Calculated properties

Mg3PtSi3Ge2 (P-62m) was studied in GGA-PBEsol, where its E_form equals -0.24 eV per atom.